Computed values

We ran G₀W₀@r2SCAN (with r2SCAN's spin-orbit coupling added) on Tl3Mg2F7 in I4/mmm and found that its calculated lowest direct G₀W₀ quasiparticle gap including SOC is 6.04 eV and its calculated minimum direct gap minus fundamental gap from G0W0 with spin-orbit coupling is 0.02 eV.
We ran G₀W₀@r2SCAN (with r2SCAN's spin-orbit coupling added) on CaBiO2I in P21/m and found that its calculated lowest direct G₀W₀ quasiparticle gap including SOC is 4.67 eV and its calculated minimum direct gap minus fundamental gap from G0W0 with spin-orbit coupling is 0.43 eV.